Simulation summary

We ran r²SCAN+rVV10 on the Li(110)/CoGe2(110) interface and found that its interfacial work of separation is 2.17 J/m2, its shortest film–substrate distance is 2.45 Å and its contact potential V_c is -1.40 eV.
We ran r²SCAN+rVV10 on the PtSi(100)/Ti3SiC2(0001) interface and found that its interfacial work of separation is 4.31 J/m2, its shortest film–substrate distance is 2.39 Å and its contact potential V_c is 0.319 eV.
We ran r²SCAN+rVV10 on the Ir3Si(101)/Au(111) interface and found that its interfacial work of separation is 2.75 J/m2, its shortest film–substrate distance is 2.52 Å and its contact potential V_c is -0.0453 eV.
We ran r²SCAN+rVV10 on the Ta2GaC(0001)/CuAl2(110) interface and found that its interfacial work of separation is 3.84 J/m2, its shortest film–substrate distance is 2.65 Å and its contact potential V_c is 0.528 eV.
We ran r²SCAN+rVV10 on Rh(111) on GeO2(100) (rutile structure) (remark: this method failed a lab check: a work of adhesion's change between two substrates) and found that its interfacial work of separation is 1.10 J/m2, its work of adhesion (capped at twice the metal surface energy) is 1.10 J/m2 and its contact angle θ is 126 deg.
When the SrCO3(001)/Ba3V2O8(0001) interface is calculated with r²SCAN+rVV10, the interfacial work of separation is 1.01 J/m2, the shortest film–substrate distance is 2.45 Å and the interface dipole is -0.213 eV.
When the ferroelectric orthorhombic ZrO2(110)/Zn2SiO4(11-20) interface is calculated with r²SCAN+rVV10, the interfacial work of separation is 1.72 J/m2, the shortest film–substrate distance is 1.89 Å and the interface dipole is -2.22 eV.
We ran r²SCAN+rVV10 on F-43m BN(100) on P-421m BaSe3(001) and found that its interfacial work of separation is 0.686 J/m2, its shortest film–substrate distance is 1.95 Å and its interface dipole is -0.676 eV.
When the BeTe(110)/Sr2TiO4(001) interface is calculated with r²SCAN+rVV10, the interfacial work of separation is 0.294 J/m2, the shortest film–substrate distance is 3.41 Å and the interface dipole is 0.293 eV.
When the BiS2(10-1)/Ba2TiO4(001) interface is calculated with r²SCAN+rVV10, the interfacial work of separation is 0.725 J/m2, the shortest film–substrate distance is 2.14 Å and the interface dipole is 2.45 eV.
When the TlBr(110)/monoclinic Ga2O3(100) interface is calculated with r²SCAN+rVV10, the interfacial work of separation is 0.514 J/m2, the shortest film–substrate distance is 2.71 Å and the interface dipole is -0.507 eV.
We ran r²SCAN+rVV10 on the AgAlS2(101)/AgGaS2(101) interface and found that its interfacial work of separation is 1.34 J/m2, its shortest film–substrate distance is 2.25 Å and its interface dipole is 0.456 eV.